Task: estimate the r²SCAN+rVV10 result for rhombohedral Y₈GaP₃Te₄ in R-3m.
Answer: absorption of a small sphere in water (400 to 700 nm) 12 μm²/μm³ and absorption of a small sphere in water (700 to 1350 nm) 11 μm²/μm³

Task: estimate the r2SCAN result for orthorhombic Ca₂NiPd₂ in Immm.
Answer: absorption of a small sphere in water (400 to 700 nm) 20 μm²/μm³ and absorption of a small sphere in water (700 to 1350 nm) 6.4 μm²/μm³

Q: What does r2SCAN give for HfTaW in Imma?
A: The absorption of a small sphere in water (400 to 700 nm) is 9.3 μm²/μm³ and the absorption of a small sphere in water (700 to 1350 nm) is 4.7 μm²/μm³.

Q: What does r2SCAN give for trigonal TaNiP₈ in P-31c?
A: The absorption of a small sphere in water (400 to 700 nm) is 13 μm²/μm³ and the absorption of a small sphere in water (700 to 1350 nm) is 4.8 μm²/μm³.

Task: estimate the r²SCAN+rVV10 result for rhombohedral Zr₂Te₃ in R-3.
Answer: absorption of a small sphere in water (400 to 700 nm) 15 μm²/μm³ and absorption of a small sphere in water (700 to 1350 nm) 8.3 μm²/μm³

Task: estimate the r2SCAN result for tetragonal LaSc₅Ir₄ in P4/mmm.
Answer: absorption of a small sphere in water (400 to 700 nm) 23 μm²/μm³ and absorption of a small sphere in water (700 to 1350 nm) 4.2 μm²/μm³

Task: estimate the r2SCAN result for SrRh2Al2 in P4/nmm.
Answer: absorption of a small sphere in water (400 to 700 nm) 20 μm²/μm³ and absorption of a small sphere in water (700 to 1350 nm) 4.9 μm²/μm³

Task: estimate the r2SCAN result for monoclinic Nb₆C₅.
Answer: absorption of a small sphere in water (400 to 700 nm) 14 μm²/μm³ and absorption of a small sphere in water (700 to 1350 nm) 3.9 μm²/μm³

Task: estimate the r2SCAN result for monoclinic Pd₈ZnP₂ in C2/m.
Answer: absorption of a small sphere in water (400 to 700 nm) 19 μm²/μm³ and absorption of a small sphere in water (700 to 1350 nm) 5.3 μm²/μm³

Q: What does r2SCAN give for tetragonal Ca₂IrZn₃Ga₄ in P-4m2?
A: The absorption of a small sphere in water (400 to 700 nm) is 19 μm²/μm³ and the absorption of a small sphere in water (700 to 1350 nm) is 4.4 μm²/μm³.

Q: What does r2SCAN give for monoclinic Sr₂MgPt₂Sn₃ in Cm?
A: The absorption of a small sphere in water (400 to 700 nm) is 18 μm²/μm³ and the absorption of a small sphere in water (700 to 1350 nm) is 6.9 μm²/μm³.

Q: What does r2SCAN give for TiGaAl2 in P4/mmm?
A: The absorption of a small sphere in water (400 to 700 nm) is 13 μm²/μm³ and the absorption of a small sphere in water (700 to 1350 nm) is 7.8 μm²/μm³.

Q: What does r2SCAN give for orthorhombic Ti₅Rh₆Au in Immm?
A: The absorption of a small sphere in water (400 to 700 nm) is 8.1 μm²/μm³ and the absorption of a small sphere in water (700 to 1350 nm) is 3.9 μm²/μm³.

Task: estimate the r2SCAN result for MgCuAl in Imma.
Answer: absorption of a small sphere in water (400 to 700 nm) 9.1 μm²/μm³ and absorption of a small sphere in water (700 to 1350 nm) 2.7 μm²/μm³

Task: estimate the r2SCAN result for tetragonal Pt₁₂In₃Ga in P4/mmm.
Answer: absorption of a small sphere in water (400 to 700 nm) 12 μm²/μm³ and absorption of a small sphere in water (700 to 1350 nm) 3.9 μm²/μm³

Task: estimate the r2SCAN result for Zr5SnGe2 in I4/mcm.
Answer: absorption of a small sphere in water (400 to 700 nm) 15 μm²/μm³ and absorption of a small sphere in water (700 to 1350 nm) 6.8 μm²/μm³